Calculated properties

Q: What does HSEsol give for the (110) surface of Co2Pd2Ni (I4mm) (5.5 Å film) (remark: doubtful: it includes the strain energy of another functional's geometry)?
A: The surface energy σ is 1.7 J/m².

Task: estimate the r²SCAN result for the (11-20) surface plane of RbAmO2F2 (R-3m, #166) (8.5 Å thick film).
Answer: surface energy σ 0.4 J/m²